DFT results

the reaction Si(CH3)2(OH)* → Si(CH3)2* + OH* on Mo(110) by RPBE//rev-vdW-DF2 (remark: not checked against measurements) -> reaction energy (each species adsorbed separately) -0.09 eV
elementary step RuO(CH2CHCH2)* + * → Ru(CH2CHCH2)* + O* on Ru(0001) by optB88-vdW//rev-vdW-DF2 (remark: this method puts whole depositions too far uphill) -> reaction energy (each species adsorbed separately) -0.39 eV
a-Si3N4 slab terminated by NH2 (4.3 nm⁻²) and NH (4.3 nm⁻²), reaction N-H* + Hf(OtBu)4 → N-Hf(OtBu)3* + tBuOH (Hf(OtBu)4 = tetrakis(tert-butoxo)hafnium) at a full inhibitor layer of butanal (bound by butanal → C4H8O*; 0.9 per nm²), 1.16 nm² supercell by HSE06-D3(BJ)//r²SCAN+rVV10 (remark: not checked against measurements; its edge-sharing tetrahedra may be unusually reactive; one patch of a glass that a learned potential made; the separated products may be too high; the slab has a lower form) -> reaction energy (from the separated reactants to the separated products) -0.75 eV
clean W(110) surface, reaction Hf(NMe2)4 → C8H23HfN4* + H* (by C-H scission; Hf(NMe2)4 = tetrakis(dimethylamido)hafnium) at a full inhibitor layer of ethanol (bound by EtOH → C2H5O* + ½ H2; 6.7 per nm²), 1.48 nm² supercell by optB88-vdW//r²SCAN+rVV10 (remark: not checked against measurements; a product has no bond to the surface, and might desorb; its electronic state is in doubt; the inhibitors move aside, over an unknown barrier) -> reaction energy (from the separated reactants to the adsorbed products) 0.28 eV
amorphous SiO2 surface bearing 4.1 OH groups per nm², reaction O-H* + SiH3Cl → O-SiH3* + HCl, 1.45 nm² supercell by rev-vdW-DF2//r²SCAN+rVV10 (remark: not checked against measurements; one patch of a glass that a learned potential made; the reference surface relaxed to a lower form; the slab has a lower form) -> reaction energy (from the separated reactants to the adsorbed products) -0.44 eV, reaction energy (from the separated reactants to the separated products) -0.05 eV, desorption energy of the gaseous product 0.39 eV
the reaction CH3C(C)(CH3)NH2* → CH3C(C)CH3* + NH2* on Ir(111) by optB88-vdW//rev-vdW-DF2 (remark: not checked against measurements) -> reaction energy (each species adsorbed separately) -0.21 eV
elementary step COOH* + * → COH* + O* on Rh(211) by rev-vdW-DF2 (remark: not checked against measurements) -> reaction energy (each species adsorbed separately) 0.03 eV